Computed values

| formula | symmetry | case | functional | remark | result | experiment |
|---|---|---|---|---|---|---|
| β-Si3N4 | P6_3/m, #176 | Mn interstitial (Mn_{i}) | HSE06 | a lower state may be missing; less sure for a partly filled d or f shell; the carriers may be the host's own; a charge may not be stable; the host's gap may be too narrow; this method missed its lab check | (2-/3-) level relative to the valence band maximum 5.34 eV; (2-/3-) level's depth below the conduction band minimum 0.43 eV | - |
| HfZrO4 | Pc | interstitial H, net spin 1 μB at charge 0 and 0 μB at charge -1 | HSE06 | one charge is never the lowest (negative U) | (0/1-) level relative to the valence band maximum 2.76 eV; (0/1-) level's depth below the conduction band minimum 2.85 eV | - |
| C | Fd-3m | interstitial Ti | DD-RSH-CAM | a lower state may be missing; not converged with the cell's size; less sure for a partly filled d or f shell; this method missed its lab check | (2+/1+) level relative to the valence band maximum 0.82 eV; (2+/1+) level's depth below the conduction band minimum 4.73 eV; (1+/0) level relative to the valence band maximum 1.28 eV; (1+/0) level's depth below the conduction band minimum 4.28 eV | - |
| beta-Ga2O3 | C2/m, #12 | Au replacing Ga (Au_{Ga}), 4i Wyckoff site, 6 O neighbours, mean distance 2.00 Å | DD-RSH-CAM | spin-orbit coupling matters here, and is left out; less sure for a partly filled d or f shell; the host's gap may be too wide | (2+/1+) level relative to the valence band maximum 2.15 eV; (2+/1+) level's depth below the conduction band minimum 3.59 eV; (1+/0) level relative to the valence band maximum 2.86 eV; (1+/0) level's depth below the conduction band minimum 2.88 eV; (0/1-) level relative to the valence band maximum 4.03 eV; (0/1-) level's depth below the conduction band minimum 1.72 eV | - |
| 3C-SiC | - | Be replacing Si (Be_{Si}), minimum-energy configuration at every charge state | DD-r²SCAN | not checked against measurements | (1-/2-) level relative to the valence band maximum 1.42 eV; pressure derivative of the (-1/-2) level position above the valence-band maximum -3 meV/GPa; d(E_C − E_T)/dp, -1/-2 level 1 meV/GPa | SiC (phase not stated): defect level above the valence band 0.42 eV (for Be, Hall mobility, acceptor, one of two levels of double acceptor, simplified analysis, Hall measurements) |
| interstitially incorporated Rh in amorphous Si3N4 | - | energetically preferred site of each cell, arithmetic mean over cells | PBEsol on r²SCAN geometries | not checked against measurements; a learned potential made the glass; the guest binds to a flaw of the glass in some cells; charge or spin leaves the guest in some cells; inside a band | (3+/2+) level relative to the valence band maximum -0.21 eV | - |
| Si2ON2 | Cmc21 | F on O's site | G₀W₀@r²SCAN + r²SCAN relaxation energies | the carriers may be the host's own; the host's gap may be too narrow; the carriers probably lie mostly on the host's atoms; not converged with the cell's size; not checked against measurements | (1+/1-) level relative to the valence band maximum 4.42 eV | - |
| ZrO2 | Pca21 | Ge on Zr's site | r²SCAN with HSE06 band edges | the host's gap may be too narrow; the carriers probably lie mostly on the host's atoms | (0/2-) level relative to the valence band maximum 3.81 eV; (0/2-) level's depth below the conduction band minimum 1.69 eV | - |
| Sb on Sn's site in free-standing monolayer SnO | - | - | HSE06 | the defect holds the carrier little better than the perfect sheet does; such values missed their lab check | (1-/2-) level relative to the valence band maximum 3.52 eV; (1-/2-) level's depth below the conduction band minimum 0.47 eV; position of the -1/-2 defect transition level relative to E_vac -2.58 eV | - |
| nitrogen-on-oxygen substitutional defect in InGaZnO4 (amorphous) | - | O site originally coordinated by Zn (1.91 Å) and three In (2.09, 2.18 and 2.27 Å) | r²SCAN | a learned potential made the glass; not checked against measurements, and a related check on crystals missed; one site in one model | (1+/1-) level relative to the valence band maximum 0.26 eV | - |
| O_ad on free-standing ML h-BN | - | - | dielectric-dependent range-separated hybrid r²SCAN | such values missed their lab check | (1+/0) level relative to the valence band maximum -0.36 eV; position of the +1/0 defect transition level relative to E_vac -8.20 eV; (0/1-) level relative to the valence band maximum 4.30 eV; position of the 0/-1 defect transition level relative to E_vac -3.55 eV | - |
| zinc-blende AlP | F-43m, #216 | C interstitial (C_{i}) | DD-RSH-CAM | a lower state may be missing; a charge may not be stable; this method missed its lab check | (1-/2-) level relative to the valence band maximum 2.29 eV; (1-/2-) level's depth below the conduction band minimum 0.20 eV | - |
| Te on Se's site in free-standing monolayer 1T-ZrSe2 | - | - | HSE06 | such values missed their lab check | (2+/0) level relative to the valence band maximum -0.19 eV; (2+/0) level's depth below the conduction band minimum 1.40 eV; position of the +2/0 defect transition level relative to E_vac -6.37 eV | - |
| an extra Sb atom in hydrogenated amorphous silicon carbonitride (SiCN:H) with 39% H | - | mean over cells' lowest sites | r²SCAN | not checked against measurements; the glass is a bond-switching model; inside a band | (3+/2+) level relative to the valence band maximum -0.79 eV; (2+/1+) level relative to the valence band maximum -0.11 eV | - |
| rutile SnO2 | P42/mnm | Cu on Sn's site, in its lowest form at each charge | HSEsol | the spin is unsure; not checked against measurements | (0/1-) level relative to the valence band maximum 0.69 eV; pressure derivative of the (0/-1) level position above the valence-band maximum -2 meV/GPa; d(E_C − E_T)/dp, 0/-1 level 55 meV/GPa | - |
| substitutional defect Mo_Hf in an unsupported 1T-HfS2 sheet one monolayer thick | - | - | dielectric-dependent range-separated hybrid r²SCAN | such values missed their lab check | (2+/1+) level relative to the valence band maximum 0.28 eV; (2+/1+) level's depth below the conduction band minimum 2.78 eV; position of the +2/+1 defect transition level relative to E_vac -7.22 eV; (1+/0) level relative to the valence band maximum 0.75 eV; (1+/0) level's depth below the conduction band minimum 2.30 eV; position of the +1/0 defect transition level relative to E_vac -6.74 eV | - |
| Te-for-W substitution in a freestanding 2H-phase WTe2 monolayer | - | - | dielectric-dependent range-separated hybrid r²SCAN | the defect holds the carrier little better than the perfect sheet does; such values missed their lab check | (1-/2-) level relative to the valence band maximum 1.79 eV; (1-/2-) level's depth below the conduction band minimum 0.11 eV; position of the -1/-2 defect transition level relative to E_vac -3.41 eV | - |
| alpha-Al2O3 | R-3c | interstitial C, net spin 0 μB at charge +4 and 1 μB at charge +3, in a metastable form at charge +3 | HISS | the same atoms are lower as another defect; an unsure charge correction; this method missed its lab check | (4+/3+) level relative to the valence band maximum 6.65 eV; (4+/3+) level's depth below the conduction band minimum 2.79 eV | - |
| ferroelectric TaLiO3 | - | As interstitial (As_{i}) | HSE06 | a lower state may be missing; the host's gap is unsure; the guest may have taken a host atom's site; this method missed its lab check | (3+/1-) level relative to the valence band maximum 4.29 eV; (3+/1-) level's depth below the conduction band minimum 1.20 eV | - |
| interstitially incorporated La in amorphous Si3N4 | - | energetically preferred site of each cell, arithmetic mean over cells | r²SCAN+rVV10 on r²SCAN geometries | not checked against measurements; a learned potential made the glass; the guest binds to a flaw of the glass in some cells; charge or spin leaves the guest in some cells | (1+/0) level relative to the valence band maximum 2.53 eV | - |
| alpha-quartz SiO2 | P3221 | Sn on Si's site next to a vacancy of O, net spin 1 μB at charge +1 and 0 μB at charge 0 | HISS | one charge is never the lowest (negative U); this method missed its lab check | (1+/0) level relative to the valence band maximum 2.47 eV; (1+/0) level's depth below the conduction band minimum 6.50 eV | - |
| hexagonal La2O3 | P-3m1, #164 | Si replacing La (Si_{La}), minimum-energy configuration at every charge state | r²SCAN | not checked against measurements | (1+/1-) level relative to the valence band maximum 3.96 eV; pressure derivative of the (+1/-1) level position above the valence-band maximum 19 meV/GPa; d(E_C − E_T)/dp, +1/-1 level -17 meV/GPa | - |
| GaP | - | Ti replacing Ga (Ti_{Ga}), minimum-energy configuration at every charge state | r²SCAN | not checked against measurements | (1+/0) level relative to the valence band maximum 0.57 eV; pressure derivative of the (+1/0) level position above the valence-band maximum -1 meV/GPa; d(E_C − E_T)/dp, +1/0 level -18 meV/GPa | GaP (F-43m): defect level above the valence band 1 eV (for Ti, donor, Ti3+/Ti4+, Ga site, capacitance spectroscopy) |
| GaN | - | N-site vacancy paired with Sc replacing Ga (V_{N}–Sc_{Ga}), net spin moment: 1 μB for charge +2, 0 μB for charge +1 | r²SCAN | one charge would lose its carrier to a band; this method missed its lab check | (2+/1+) level relative to the valence band maximum -0.12 eV; (2+/1+) level's depth below the conduction band minimum 2.49 eV | - |
| ordered In0.125Al0.875N | Cm, #8 | Co interstitial (Co_{i}), chemically ordered alloy | r²SCAN with HSE06 band edges | a lower state may be missing; less sure for a partly filled d or f shell; the host's gap may be too narrow | (2+/1+) level relative to the valence band maximum 1.61 eV; (2+/1+) level's depth below the conduction band minimum 2.92 eV; (1+/0) level relative to the valence band maximum 3.62 eV; (1+/0) level's depth below the conduction band minimum 0.91 eV; (0/1-) level relative to the valence band maximum 4.21 eV; (0/1-) level's depth below the conduction band minimum 0.32 eV | - |
| Ge | - | H interstitial (H_{i}), total magnetization (μB): 1 for q = 0, 0 for q = -1, metastable minimum for q = 0 | DD-r²SCAN | one charge is never the lowest (negative U) | (0/1-) level relative to the valence band maximum 0.07 eV; (0/1-) level's depth below the conduction band minimum 0.64 eV | - |
| wurtzite CdS | P6_3mc, #186 | Ti interstitial (Ti_{i}) | r²SCAN+rVV10 with HSE06 band edges | a lower state may be missing; less sure for a partly filled d or f shell; an unsure finite-size correction | (3+/2+) level relative to the valence band maximum 0.75 eV; (3+/2+) level's depth below the conduction band minimum 1.48 eV | - |
| an extra In atom in amorphous sp²-bonded BN | - | mean over cells' lowest sites | r²SCAN+rVV10 on r²SCAN geometries | not checked against measurements; the glass is a bond-switching model; charge or spin leaves the guest in some cells; inside a band | (2+/1+) level relative to the valence band maximum -0.53 eV | - |
| ordered Ge0.25Si0.75 | P-4m2, #115 | Pt replacing Ge (Pt_{Ge}), chemically ordered alloy | DD-RSH-CAM | spin-orbit coupling matters here, and is left out; less sure for a partly filled d or f shell; a charge may not be stable; this method missed its lab check | (0/1-) level relative to the valence band maximum 0.85 eV; (0/1-) level's depth below the conduction band minimum 0.04 eV | - |
| o-HfO2 | Pca2_1, #29 | P replacing O (P_{O}), lattice site of multiplicity 4 and Wyckoff letter a, bonded to 3 Hf and 1 O, bond lengths averaging 2.21 Å | G₀W₀@r²SCAN + r²SCAN relaxation energies | an unsure finite-size correction; the host's gap may be too narrow; not converged with the cell's size; not checked against measurements | (7+/3+) level relative to the valence band maximum 2.54 eV | - |
| MgO | - | B replacing O (B_{O}) | DD-RSH-CAM | an unsure finite-size correction; the host's gap may be too wide | (5+/4+) level relative to the valence band maximum 2.74 eV; (5+/4+) level's depth below the conduction band minimum 5.78 eV | - |
| GaSb | - | N interstitial (N_{i}) | DD-RSH-CAM | an unsure finite-size correction; a lower state may be missing; spin-orbit coupling matters here, and is left out; this method missed its lab check | (0/1-) level relative to the valence band maximum 0.35 eV; (0/1-) level's depth below the conduction band minimum 0.66 eV | - |